At the r2SCAN+rVV10 level, 1,3-dimethylimidazol-2-ylidene adsorbed on bare TiN(100) (coverage 0.86 per nm², intact) shows a net charge of the adsorbed species by Bader partitioning of -0.02 e and a ΔΦ of -1.11 eV.